Computed values

According to r2SCAN+U+rVV10, Cu2AuCl6 (space group C2/c) has a μ_0M_s of 0.057 T and a Fermi-level spin polarization of -100 %. According to DFT (r2SCAN), SnCo2La2Si (space group P4mm) has a μ_0M_s of 0.25 T and a Fermi-level spin polarization of -26 %. According to DFT (r2SCAN), HfZrTa4 (space group F-43m) has a μ_0M_s of 0.18 T and a Fermi-level spin polarization of -34 %. At the DFT (r2SCAN) level, In4IrSc5 (space group P4/mmm) shows a μ_0M_s of 0.027 T and a Fermi-level spin polarization of 9 %. At the DFT (r2SCAN) level, SrAg3F12 (space group R-3c) shows a μ_0M_s of 0.053 T and a Fermi-level spin polarization of -99 %. At the r2SCAN+rVV10 level, Pt2K3RbAs2 (space group Pm) shows a μ_0M_s of 0.053 T and a Fermi-level spin polarization of -37 %. At the r2SCAN+rVV10 level, RuPbTlCl6 (space group P-31c) shows a μ_0M_s of 0.044 T. According to r2SCAN+rVV10, NpBaK2S4 (space group P2/m) has a μ_0M_s of 0.15 T.